MACE-MPA-0 (machine-learned potential) gives CdTiSb2 [P3m1] (remark: doubtful: it relaxed to a cell whose proportions differ from the given one's by over 8%) a formation energy of 0.03 eV per atom. PBEsol predicts that tetragonal Cs3MgBr5 [I4/mcm] has an electron effective mass of 0.34 electron masses. PBEsol gives Ga2AlAs3 [P63mc] a density of 4.763 g/cm³, a mean distance to the nearest neighbour of 2.450 Å, a lattice constant a of 3.995 Å, a lattice constant c of 19.74 Å and a mean distance from the As site to its 4 nearest neighbours of 2.453 Å. PBE gives Pt an elastic constant C44 of 66.54 GPa. As measured, it has a C44 of 76.5 GPa (fcc).